clean diamond(100)-(2×1) surface with symmetric dimers, C atom (in CH3; bonded to 3 H, and to C of the surface) of reacted AlMe2Cl (split into CH2AlCl (on C), CH3 (on C) and H (on C)), surface concentration Γ = 0.99 nm⁻²
functional: r2SCAN on r2SCAN+rVV10 geometries
remark: other products may be lower
Q<sub>Bader</sub> of C (ground state): -0.05 e
Bader charge on core-ionised C, counting the hole's positive charge: -1.15 e
Bader electrons gained by the adsorbate upon core-hole creation (overestimates the charge transfer): 0.63

uncovered (110) face of tungsten, band of the C-C stretch of CH2 bonded to C and Ru (mixed with the C-C stretch of CH3 bonded to C; one mode per cell) at the reacting site after the step Ru(dmbd)(CO)3 → Ru(dmbd)(CO)2* + CO* (dmbd = 2,3-dimethylbutadiene), 1.1 nm² supercell
functional: rev-vdW-DF2
remark: not checked against measurements; the product may have lower forms
integrated IR absorption intensity per cell, polarised along the surface normal: 0.3 km/mol

HfZrO<sub>4</sub> (#7), pair made of Mg substituting for Hf and Y substituting for Hf (MgHf–YHf), polar orthorhombic phase, Hf and Zr in alternate (001) planes, charge 0, spin 1/2, about C1 symmetry, nucleus: Y with 7 O at 2.14 to 3.00 Å, part of the defect, 4.48 Å from the atom with the most spin
functional: HSE06 hybrid DFT
remark: a lower, rearranged state exists
Voronoi spin population of the atom: 0.000 electrons

bixbyite Sc<sub>2</sub>O<sub>3</sub>, interstitial N atom (N<sub>i</sub>)
functional: r2SCAN with HSE06 band edges
remark: a lower state may be missing; such peaks were too low in GaN
luminescence peak if a centre of charge 0 captures an electron radiatively: 1.82 eV

second intermediate in the aqueous cleavage of the Ti-O bond of Ti(OH)3-OTi(OH)3 (a cluster model of TiO2) by acetic acid, 3 further explicit waters, etchant at 1 mol/L, a path on which the metal first binds the new group; at this point: with the bond whole and a new group other than water on the metal
functional: B3LYP-D4/C-PCM
d(Ti–O) for the bond to the leaving group: 2.049 angstrom

MgZnO2 (Pmc21) with Nb on 6.25% of the Mg sites (1.3×10²¹ cm⁻³), ordered alloy, periodic array of neutral dopants, at the undoped r2SCAN lattice, no spin-orbit coupling
functional: r2SCAN meta-GGA
remark: not checked against measurements
energy shift of the top of the valence band on doping, with the cores of the host atoms lined up: -0.060 eV
spectral weight P<sub>Km</sub>(k) of the valence band edge state: 93 %
Nb character of the VBM: 0.3 %
exchange splitting of the valence band maximum (minority minus majority spin): 0.008 eV
ΔE<sub>CBM</sub> (doped minus undoped, host cores aligned): -0.072 eV
remaining spectral weight at the bottom of the conduction band: 97 %

gas-phase reaction RuI3 + NH3 → RuI2(NH2) + HI
functional: transition-state theory on CCSD(T)//PBE0-D3(BJ)
remark: not checked against measurements; the saddle lies below the separated products; the program warned about an electronic state; the products need a change of spin; the barrier from the reactants' complex may be much higher
lg(k′/s⁻¹) at 200 °C and 100 Pa coreactant partial pressure, pseudo-first-order: -5.9
lg(k′/s⁻¹) at 300 °C and 100 Pa coreactant partial pressure, pseudo-first-order: -4.2
lg(k′/s⁻¹) at 400 °C and 100 Pa coreactant partial pressure, pseudo-first-order: -3.1

subsurface N_i beneath Al/Ir-terminated IrAl(110), 3 N* per cell, areal density 5.9 nm⁻², weakest-binding one moved to its minimum-energy site in the first 2.15 Å under the surface, other N* staying adsorbed
functional: rev-vdW-DF2
remark: this method missed its lab check on pure metals; the layer reconstructs the surface, and other reconstructions may be lower; reference state: metastable, as a structure with two adatoms bonded lies lower
energy referenced to nitrogen adsorbed on the surface: 1.09 eV

borophosphosilicate glass with three B and two P to 14 Si (modelled as Si28B6P4O75), reaction Si-O + HCl → Si-Cl + H-O of one molecule with one Si-O bond, at one 1.61 Å bond picked as typical, with the attacked Si bonded to 4 O, and the leaving O to 2 Si at an angle of 147° to the bond, in the product
functional: r2SCAN+rVV10
remark: the glass is a bond-switching model
net Bader charge of the silicon atom under attack: 3.20 e
partial charge (Bader) on the leaving O: -1.46 e
Bader charge of the molecule-derived Cl: -0.75 e
Bader charge on the transferred H atom: 0.65 e

β-Si<sub>3</sub>N<sub>4</sub>, interstitial Fe atom (Fe<sub>i</sub>), neutral defect with 2 unpaired electrons, directionally averaged
functional: r2SCAN + T-matrix and Boltzmann transport
remark: this method missed its lab check; leaves out scattering by the defect's spin or reorientation; may not be converged in the phonon mesh; this method makes the pure crystal's conductivity far too high; rough, as an atom is too loosely held to be harmonic
lattice contribution to the thermal conductivity at 300 K with 1 × 10¹⁷ defects per cm³: 204 W m-1 K-1
phonon thermal conductivity at 300 K and a defect density of 1 × 10¹⁸ cm⁻³: 199 W m-1 K-1
κ<sub>lat</sub>(300 K) at a defect concentration of 1×10¹⁹ cm⁻³: 182 W m-1 K-1
κ<sub>L</sub> at 300 K with 1 × 10²⁰ defects/cm³: 124 W m-1 K-1
κ<sub>lat</sub>(300 K) at a defect concentration of 1×10²¹ cm⁻³: 43.6 W m-1 K-1

α-cristobalite SiO2(101) with 4.9 single silanols per nm², band of the rock of CH3 bonded to C (mixed with the rock of CH2 bonded to C and N; the 4th highest in wavenumber of 7 such; 3 modes per cell) at the reacting site after the step O-H* + Hf(NEt2)4 → O-Hf(NEt2)3* + HNEt2, 1.6 nm² cell
functional: r2SCAN+rVV10
remark: the product may have lower forms
proportion of the band due to the named motion: 44 %

ZrC (#225), sheared along [110] on (001), cell otherwise free to relax
functional: r2SCAN meta-GGA
shear force per unit deformed area at 21% shear strain: 27.4 GPa
shear force per unit deformed area at 24.5% shear strain: 28.6 GPa
shear force per unit deformed area at 28% shear strain: 28.5 GPa
shear force per unit deformed area at 31.5% shear strain: 27.3 GPa